Computed values

1. NbMo₃S₄Se₄ [Pmm2]: HSE12s mean density of states in a window of roughly ±0.4 eV centred on E_F 0.269 states/eV per atom
2. Ta₃Ga₂N [P4₁32], substitutional P on the N site, 25% P-doped: r²SCAN (remark: doubtful: the average over energy may be far from the value at the Fermi level itself, and can even change the other way) mean density of states in a window of roughly ±0.4 eV centred on E_F 0.395 states/eV per atom
3. Ti₂Rh [I4/mmm], substitutional Ta on the Ti site, substitution level 1/18: HSE mean density of states in a window of roughly ±0.4 eV centred on E_F 0.342 states/eV per atom
4. Ti3Pd2PtIn3 [P-62m]: LAK mean density of states in a window of roughly ±0.4 eV centred on E_F 0.444 states/eV per atom, spin polarization near E_F 19.32 %, maximum local spin moment 0.565 μB